non-crystalline InGaZnO4 formed by cooling at 270 kelvin per picosecond, Zn atom (bonded to 4 O at 1.93 to 2.06 Å), defect-free, quenched sample 6 / LAK on r2SCAN geometries (remark: such values missed their lab check; a learned potential made the glass) / nuclear quadrupole coupling constant C_Q of ⁶⁷Zn 40.2 MHz
the Σ7 (321)[-111] symmetric tilt grain boundary in rock-salt HfN / DFT (r2SCAN) (remark: not checked against measurements) / W_sep (to plain, relaxed crystal faces) 2.98 J/m2 / ideal work of cleavage of the bulk crystal on the GB planes 5.00 J/m2
wurtzite AlN(0001) film sandwiched between two Al(110) electrodes under short-circuit boundary conditions, 8 cation planes thick, fcc Al strained to fit the film, abrupt single-domain model / RPBE on r2SCAN+rVV10 geometries (remark: not checked against measurements) / out-of-plane internal field E_int in the film (positive if parallel to the polarization) 0.3 MV/cm
the reaction cyclo[CH(SiH3)CHCHCHCH]* → cyclo[CH(SiH2)CHCHCHCH]* + H* on Co/Si-terminated CoSi(100) / harmonic transition-state theory on r2SCAN+rVV10//rev-vdW-DF2 (remark: the same calculation in rev-vdW-DF2 missed its lab check on barriers; the barrier may be too low, as DFT didn't follow the whole path; it probably has a faster way to split; the slab's lower magnetic state isn't used) / log10 of the forward rate constant in s⁻¹ at 200 °C 11.9 / log10 of the forward rate constant in s⁻¹ at 300 °C 12.2 / log10 of the forward rate constant in s⁻¹ at 400 °C 12.4 / base-10 logarithm of the per-site reverse rate constant in s⁻¹ at 300 °C and unit coverages 6.1 / log₁₀ of the surface reaction probability per collision from the gas phase at 300 °C 0.0
In-Ga-Zn oxide (amorphous, 4:2:3 metal atomic ratio), O atom (neighbours Ga at 1.90 Å (which has 4 O), Zn at 1.96 Å (4 O), In at 2.13 Å (5 O), Zn at 2.14 Å (4 O); 2.1 Å from the defect) at an O vacancy (charge +2; the missing O was bonded to 1 Ga and 2 Zn; nearest metals Zn at 2.0 Å, Ga at 2.1 Å, Zn at 2.3 Å, In at 3.5 Å and Ga at 3.6 Å) / DFT (r2SCAN) (remark: such values missed their lab check; a learned potential made the glass) / ¹⁷O C_Q 1.99 MHz / EFG asymmetry parameter η 0.38
amorphous GeO2 network, reaction Ge-O + H2O → Ge-OH + H-O of one molecule with one Ge-O bond, at one 1.76 Å bond picked as typical, with the attacked Ge bonded to 4 O, and the leaving O to 2 Ge at an angle of 126° to the bond / r2SCAN on r2SCAN+rVV10 geometries (remark: barely checked against measurements; a learned potential made the glass; probably about 0.2 eV too low, to judge by coupled cluster on molecules; the highest of 2 saddles) / TS energy (relative to the isolated molecule and bare glass) 0.92 eV
tetragonal polymorph of Hf0.5Zr0.5O2 (P42/nmc) with 6.25% of its cation sites taken by Ga and 6.25% by Ta, stress-free, one quasi-random Hf14Zr14Ga2Ta2O64 cell / r2SCAN+rVV10 / effective number of nearest neighbors of Ga 4.0 / mean bond length around Ga 1.877 Å / effective number of nearest neighbors of Hf 6.3 / mean bond length around Hf 2.122 Å / effective number of nearest neighbors of Zr 6.3 / mean bond length around Zr 2.133 Å
amorphous In-Ga oxide (In:Ga = 1:1), O atom (bonded to 2 In and 1 Ga; 2.46 Å from the defect) at an O vacancy holding one H (charge -1; as H on metal; the missing O was bonded to 1 In and 2 Ga; nearest metals In at 1.5 Å, Ga at 1.7 Å, Ga at 2.7 Å, Ga at 3.5 Å and In at 3.7 Å) / HSE06 on r2SCAN geometries (remark: such values missed their lab check; a learned potential made the glass; metals trap two of the electrons, and in HSE06 such forms are almost never as stable as charge +1) / ¹⁷O C_Q 4.82 MHz
clean Ru(0001), reaction HfCp(NMe2)3 → C11H22HfN3* + H* (by C-H scission; HfCp(NMe2)3 = (cyclopentadienyl)tris(dimethylamido)hafnium) at a full inhibitor layer of trichloro(propyl)silane (bound by Si(nPr)Cl3 → SiC3H7Cl* + 2 Cl*; 1.3 per nm²), 1.57 nm² cell, gas at 10 Pa / transition-state theory on r2SCAN+rVV10 (remark: not checked against measurements; assumes that the H is carried off; the inhibitors move aside, over an unknown barrier; with estimated vibrations) / log10 of net reaction events per site per second at 150 °C, disregarding competing reactions -1.0 / log10 of net reaction events per site per second at 250 °C, disregarding competing reactions 1.7 / log10 of net reaction events per site per second at 350 °C, disregarding competing reactions 3.4
alpha-Ga2O3 [R-3c], Zr on Ga's site / DD-RSH-CAM / shortest Zr–O separation, defect charge +1 2.00 Å / Zr displacement from the ideal lattice site, charge state +1 0.05 Å
gaseous SiFCl2I, name: dichlorofluoroiodosilane / r2SCAN-D4//ωB97X-D3(BJ) / adiabatic ionization energy 9.81 eV
gaseous SnH3(NHtBu), name: (tert-butylamido)trihydridotin / ωB97X-D3(BJ) / Hirshfeld charge on Sn 0.42 e / partial charge (Hirshfeld) per terminal H on the central Sn -0.09 e / Hirshfeld charge on the tert-butylamido ligand -0.14 e
formation of cyclo[CCHCH(O)CHCH]* and H* from cyclo[CH(O)CHCHCHCH]* on the Ir(211) facet / r2SCAN+rVV10//rev-vdW-DF2 (remark: not checked against measurements) / reaction energy with each species adsorbed separately 0.39 eV
H2 Na2 Pd1 [I4/mmm, No. 139], r2SCAN structure / PBEsol + Boltzmann transport with a constant mean free path (remark: the same calculation in r2SCAN missed its lab check; so anisotropic that a polycrystal's value can lie far from the mean) / ordinary Hall coefficient for B ∥ a and ω_cτ ≪ 1 at 295 K (R_H < 0 for electrons) -32.4 ×10⁻¹⁰ m³/C / low-field ordinary Hall coefficient R_H at 295 K for B ∥ c -12.0 ×10⁻¹⁰ m³/C / ordinary Hall coefficient R_0 in the weak-field limit at 295 K, averaged over directions (negative for electron-like carriers) -25.6 ×10⁻¹⁰ m³/C
amorphous In-Ga-Zn oxide (In:Ga:Zn = 2:1:2), O atom (bonded to 2 In, 1 Ga and 1 Zn; 3.58 Å from the defect) at interstitial H (charge -1; as H on metal; nearest metals Ga at 1.7 Å, In at 1.9 Å, In at 3.0 Å, Ga at 3.0 Å and In at 3.2 Å) / LAK on r2SCAN geometries (remark: such values missed their lab check; a learned potential made the glass; usually not the lowest form at this charge) / ¹⁷O C_Q -1.88 MHz
t-phase ZrO2 (space group P42/nmc) with 18.8 cation% Ge, stress-free, one quasi-random Zr26Ge6O64 cell / DFT (r2SCAN) (remark: not checked against measurements; the tetragonal cell is distorted, and is tetragonal only on average; the atoms moved further after the cell was relaxed, which leaves some stress) / mean optical dielectric constant 4.90